{"formula": "ordered Ba₀.₂₅Sr₀.₂₅Ca₀.₅F₂", "sg": "P2/m", "xc": "HSE06", "remark": "doubtful: it includes the strain energy of another functional's geometry", "energy of mixing from BaCaF4 and SrCaF4 in the R-3m structure [meV/atom]": 5.987}